Simulation summary

MoWRh4 (space group #2); DFT-HSE06 (remark: doubtful: it includes the strain energy of another functional's geometry); enthalpy of mixing ΔH_mix from the Cmcm end members MoRh2 and WRh2: -0.977 meV/atom